{"formula": "crednerite CuMnO2", "xc": "r²SCAN", "mass per unit volume [g/cc]": 5.54, "E_hull (compound itself excluded from the hull) [meV atom⁻¹]": 22, "crystal binding energy relative to isolated atoms [eV per atom]": 4.70, "electronic DOS g(EF) [per eV per atom]": 0.07, "experimental value": "density 5.3 g/cm³ (crednerite)"}